Simulation summary

PET-OMat-S (machine-learned potential) gives Au₂I₂P₃Te (Pm) (remark: doubtful: the cell and its end members may not have kept one structure) an excess enthalpy over a mechanical mixture of Pmma AuTe₂I and Pmma AuP₂I of 24.30 meV per atom.